tetragonal Zr2Si (dizirconium silicide) (I4/mcm, No. 140) was studied in DFT-r2SCAN, where its bulk modulus K equals 132 GPa.

Within r2SCAN+rVV10 with HSE06 band edges, the B6As(10-11) (R-3m)/InP(110) (F-43m) interface is found to have a band offset VBM(B6As) − VBM(InP) of -0.367 eV and a band offset CBM(B6As) − CBM(InP) of 1.64 eV.